Task: estimate the PBEsol on r2SCAN geometries result for the point defect Cu_Hf in HfC (Fm-3m, no. 225) (rich limits set by the pure elements or spontaneous vacancies, ignoring other compounds) (remark: not checked against measurements).
Answer: Cu impurity formation energy in the Hf-rich limit, referenced to bulk Cu 6.41 eV and Cu impurity formation energy in the C-rich limit, referenced to bulk Cu 5.19 eV

Q: What does r2SCAN+rVV10 in VASP give for CH2 on clean monoclinic HfO2(-111) (coverage 0.76 per nm², intact) (remark: not checked against measurements; a bond of the surface opens)?
A: The E_ads (negative for stable adsorption) is -3.02 eV.

Q: What does transition-state theory on optB88-vdW//r2SCAN+rVV10 give for the reaction MoCl5 → MoCl4* + Cl* at a full inhibitor layer of acetylacetone (enol) (bound by Hacac + OH* → C5H7O2* + H2O; 3.0 per nm²), less one molecule per cell, on hydroxylated monoclinic ZrO2(-111) facet bearing 4.5 bridging OH groups per square nanometer (1.33 nm² cell, gas at 10 Pa) (remark: not checked against measurements; an unconfirmed saddle; the reference layer relaxed to a lower form; with estimated vibrations)?
A: The log k_b (base 10, backward reaction, s⁻¹) at 400 °C is 10.2 and the log10(forward TOF / s⁻¹) at 400 °C, without the back reaction is 4.1.

Task: estimate the RPBE//rev-vdW-DF2 result for the elementary step N2* → 2N* on Rh(111) with a Cl precoverage of 7.0 × 10¹⁴ atoms/cm² (1.01 nm² cell) (remark: the layer rearranges into a higher form than its reference, and a lower one may exist; it binds differently on the clean surface).
Answer: E_TS(covered) − E_TS(clean), both relative to the gas phase 1.69 eV

Q: What does r2SCAN ΔSCF on r2SCAN+rVV10 geometries give for a surface Ir atom (bonded to 9 Ir, and to C and Al of the adsorbate; 0.2 Å above the adsorbate-free surface's top heavy atom; one of 2 alike) beside intact adsorbed AlEt3 on bare Ir(111) surface (coverage 0.98 per nm²) (remark: its lab check passed, but had no case like this; partly dissociated, with a bond stretched by over 18%)?
A: The iridium 4f7/2 electron binding energy below the Fermi level after calibration against a single experimental peak is 60.58 eV, the ΔBE(Ir 4f7/2) vs. the substrate peak is -0.23 eV, the initial-state contribution to the Ir 4f7/2 core-level shift relative to the substrate peak is -0.43 eV and the final-state term of ΔE_B(Ir 4f7/2) relative to the substrate peak is 0.20 eV.

Q: What does transition-state theory on r2SCAN+rVV10 give for the reaction Ru(tmm)(CO)3 → Ru(tmm)(CO)2* + CO* (Ru(tmm)(CO)3 = tricarbonyl(trimethylenemethane)ruthenium) at a full inhibitor layer of acetylacetone (enol) (bound by Hacac → C5H7O2* + ½ H2; 3.3 per nm²), less one molecule per cell, on pristine Mo(110) (1.54 nm² cell, gas at 10 Pa) (remark: not checked against measurements; from a constrained structure, not a true saddle; the top may be a constrained point on the way into the layer; with estimated vibrations)?
A: The k_B T² d ln k/dT for the reaction from the adsorbed state at 250 °C is 0.63 eV, the log10 of the pre-exponential factor for the reaction from the adsorbed state in s⁻¹ at 250 °C is 13.5, the lg(k/s⁻¹) for the reaction starting from the adsorbed state, 250 °C is 7.4, the log k_b (base 10, backward reaction, s⁻¹) at 250 °C is -0.1 and the log10(forward TOF / s⁻¹) at 250 °C, without the back reaction is -0.4.

Task: estimate the r2SCAN meta-GGA result for an O atom (bonded to 1 In and 3 Zn; 3.26 Å from the defect) at interstitial H (charge +1; as a hydroxyl; nearest metals Zn at 2.4 Å, Zn at 2.5 Å, Zn at 2.5 Å, Zn at 2.6 Å and Zn at 2.7 Å) in amorphous indium-zinc oxide (1:5 In:Zn) (remark: not checked against measurements; a learned potential made the glass; includes a lasting rearrangement of the glass; without the cell's charged background, about 0.2 eV higher per unit of positive charge; with the core hole its sign may differ).
Answer: O 1s binding energy shift in the initial-state approximation, relative to the O mean in the pristine film -0.11 eV and initial-state ΔBE(O 1s) vs. the same atom without the defect 0.09 eV

Task: estimate the r2SCAN meta-GGA result for the point defect O_i in c-In2O3 (charge 0, C1 symmetry, local vibrational mode: the only one, mainly a stretch of O-O) (remark: its lab check passed, but had no case like this).
Answer: ω_harm 917 cm-1, harmonic wavenumber after ¹⁶O → ¹⁸O isotopic substitution of the defect's oxygen 893 cm-1 and harmonic wavenumber after ¹⁶O → ¹⁸O isotope substitution at an O site 1.49 Å from the defect O atom 891 cm-1

Task: estimate the rev-vdW-DF2 on r2SCAN+rVV10 geometries result for one Ag atom on a free-standing 1H-WSe2 monolayer with a top-bottom Se vacancy pair at the closest possible separation (remark: the same calculation in r2SCAN+rVV10 missed its lab check).
Answer: E_ads at the most favorable site, referenced to the isolated atom, positive for binding 1.86 eV, ΔE_TS for atom permeation, referenced to the gas-phase atom 1.35 eV, energy at the most stable site relative to an adatom on the pristine sheet -1.28 eV and transition-state energy for passing through the sheet, relative to an adatom on the pristine sheet 1.93 eV

Task: estimate the HSE06-D3(BJ)//r2SCAN+rVV10 result for the reaction [C2F3O2]* + Ru(tmm)(CO)3 → [C2F3O2]Ru(tmm)(CO)2* + CO (Ru(tmm)(CO)3 = tricarbonyl(trimethylenemethane)ruthenium) at a full inhibitor layer of CF3COOH (bound by CF3COOH + OH* → C2O2F3* + H2O; 3.4 per nm²), less one molecule per cell, on amorphous SiO2 surface bearing 4.1 OH groups per nm² (1.45 nm² cell) (remark: not checked against measurements; one patch of a glass that a learned potential made; the slab has a lower form).
Answer: ΔE_r for forming the adsorbed products from the non-interacting reactants 1.11 eV and reaction energy including product desorption, relative to the separated reactants 1.30 eV

Task: estimate the harmonic transition-state theory on rev-vdW-DF2 result for CH3N* → CH3* + N* on W(110) (remark: this method missed its lab check on barriers).
Answer: log10 k_fwd (s⁻¹) at 200 °C -2.7, log10 k_fwd (s⁻¹) at 300 °C 0.1, log10 k_fwd (s⁻¹) at 400 °C 2.1 and common logarithm of the rate constant of the back reaction in s⁻¹ per site, at 300 °C and unit coverages -5.1

Task: estimate the optB88-vdW//r2SCAN+rVV10 result for the reaction Si-H* + TiI4 → Si-I* + TiHI3 on Si(100)-(2×1), with one H on each dimer atom (1.18 nm² cell) (remark: r2SCAN+rVV10 missed its lab check on barriers).
Answer: surface reaction barrier starting from the adsorbed state 1.08 eV and E_TS − E(separated reactants) 0.46 eV

Q: What does rev-vdW-DF2 give for dissociation of adsorbed AlClI2 into AlClI* and I* on Al-terminated θ-CuAl2(001) (remark: this method puts whole depositions too far uphill)?
A: The reaction energy with each species adsorbed separately is 0.02 eV.

Task: estimate the scalar-relativistic Hartree-Fock result for a free pair of neutral fluorine and sodium atoms (lowest electronic state found, relative to the separate atoms) (remark: not checked against measurements).
Answer: V(r = 0.1 Å) 7570.9 eV, V(r = 0.125 Å) 5311.8 eV, V(r = 0.15 Å) 3920.4 eV, V(r = 0.2 Å) 2370.9 eV, V(r = 0.25 Å) 1552.2 eV and V(r = 0.3 Å) 1049.3 eV

Task: estimate the ωB97M(2)//PBE0-D3(BJ) result for the gas-phase reaction BiH2(CF3) → BiH2 + CF3 (remark: not checked against measurements).
Answer: bond dissociation energy at 298 K (as an enthalpy) 206.1 kJ mol⁻¹

Q: What does HSE06 (partly with r2SCAN force constants) + T-matrix and Boltzmann transport give for the point defect Bi_C in 4H-SiC (4H polytype, hexagonal (h) C site, charge +1, no free-carrier scattering, 1e20 defects/cm³, averaged over directions) (remark: the same calculation in r2SCAN missed its lab check on dopants that give free carriers; from a small supercell, whose images affect the defect strongly)?
A: The κ_lat at 300 K with the defects modeled as pure mass disorder is 133 W/m·K.